First-principles data

bulk diffusion of Cl in Ru / r2SCAN (remark: this method missed its lab check) / E_m(Cl_Ru–V_Ru): 2.97 eV / migration barrier of the Cl interstitial or interstitialcy: 0.89 eV